formula	case	functional	remark	shortest bond length Ni-Si [Å]	longest bond length Ni-Si [Å]	bond length Ni-I (to the adsorbate) [Å]
bare NiSi(010), in the setting Pnma, whose b is the shortest axis	surface Ni atom (bonded to 5 Si, and to I of the adsorbate; 0.3 Å above the adsorbate-free surface's top heavy atom) beside intact adsorbed HI, coverage 0.89 per nm²	r2SCAN+rVV10	the thin slab distorts; the surface is metastable, as it has a lower form; at best metastable, as a reacted form is lower	2.26	2.48	2.63